With DFT (r2SCAN), we obtain for monoclinic La3Ge2Cl(0 0 1) surface (C2/m, #12) a surface energy of 0.77 J/m2.

With the Boltzmann equation for a metal (r2SCAN, scaled by Ziman's formula, with PBEsol's spin-orbit correction), we obtain for orthorhombic Pd8InBi2 intermetallic (Immm, #71) a phonon-limited resistivity at 77 K by Ziman's formula in r2SCAN, with any correction for spin-orbit coupling of 4.01 μΩ cm.

With hybrid DFT (HSE06), we obtain for orthorhombic AgZnGaTe3 (silver zinc gallium telluride) (C2221, #20) a computed least direct gap of 1.37 eV, a density of 5.74 g/cm³ and an energy above competing phases of 9 meV/atom.

With DFT (r2SCAN), we obtain for monoclinic TlNi3O6 (thallium nickel oxide) (C2/m, #12) a volume of 11.7 Å³/atom.

With Ziman's formula (on r2SCAN's electron-phonon coupling, with PBEsol's spin-orbit correction), we obtain for rhombohedral AuSb3 (gold antimonide) (R-3m, #166) a rise of the phonon-limited resistivity with temperature at 300 K in r2SCAN, with any correction for spin-orbit coupling of 0.340 % per K.

Calculations on CdZnSeS (R3m) with G₀W₀@r2SCAN (with r2SCAN's spin-orbit coupling added) yield a computed least direct gap by G0W0 with spin-orbit coupling of 1.86 eV and a computed excess of the least direct gap over the band gap by G0W0 with spin-orbit coupling of 0.00 eV.

Calculations on monoclinic Sr2InF7 (strontium indium fluoride) (P21/c, #14) with DFT (r2SCAN) yield a shear modulus of 36 GPa and a Young's modulus of 94 GPa.

With the Boltzmann equation for a metal (on r2SCAN's electron-phonon coupling, with PBEsol's spin-orbit correction), we obtain for hexagonal HfNiBe4 intermetallic (P-6m2, #187) a mean free path of electrons at 300 K in r2SCAN, with any correction for spin-orbit coupling of 7.4 nm, a phonon-limited resistivity at 300 K of 20.64 μΩ cm, a resistivity at 300 K of a square wire 8 nm wide in r2SCAN, with any correction for spin-orbit coupling of 19.5 μΩ cm, a Drude lifetime of the electrons at 300 K in r2SCAN, with any correction for spin-orbit coupling of 11.9 fs, a ratio of the highest to the lowest resistivity by direction in r2SCAN, with any correction for spin-orbit coupling of 2.71 and a phonon-limited resistivity at 300 K along the best direction in r2SCAN, with any correction for spin-orbit coupling of 11.96 μΩ cm.

Calculations on rhombohedral Tl6WO12 (thallium tungsten oxide) (R-3, #148) with DFT (r2SCAN) yield a computed band gap of 0.55 eV.

With hybrid DFT (HSE06), we obtain for rhombohedral KCu3Te3 (potassium copper telluride) (R-3, #148) a density of 5.23 g/cm³ and an energy above competing phases of 55 meV/atom.

With Boltzmann equation in PET-OMat, on a structure that the potential relaxed and DFT didn't, we obtain for cubic Ba2CoReO6 (barium cobalt rhenium oxide) (Fm-3m, #225) (temperature: 300) (remark: without scattering by spins) a lattice thermal conductivity along b at 300 K by the Boltzmann equation in a learned potential of 4.36 W/(m K) and a lattice thermal conductivity along c at 300 K by the Boltzmann equation in a learned potential of 4.36 W/(m K).

With HSE06+D3, we obtain for Bi2SbTe3 (P-3m1) a formation energy of -0.21 eV/atom.

Calculations on K2BaO2 (P-3m1) with hybrid DFT (HSE06) yield a computed band gap of 3.76 eV.

Calculations on orthorhombic LiZnAsO4 (Imma, #74) with hybrid DFT (HSE06) yield a computed least direct gap of 3.94 eV.

Calculations on rhombohedral Mg3Pd4Bi intermetallic (R-3m, #166) with DFT (r2SCAN) yield a width of the hyperbolic range of photon energy of 0.00 eV, a chroma C* of 8, a lightness L* of 78, a redness a* of 5, a yellowness b* of 6 and a least plasma energy over polarisations of 4.43 eV.

With DFT (r2SCAN), we obtain for monoclinic SrSn3S4 (strontium tin sulfide) (Pm, #6) a density of 4.65 g/cm³, an energy above competing phases of 36 meV/atom and a cohesive energy of 3.85 eV/atom.